First-principles data

| crystal | symmetry | theory | compression modulus [GPa] |
|---|---|---|---|
| TiHf3CN3 | Amm2, #38 | MACE-MPA-0 (machine-learned potential) | 269 |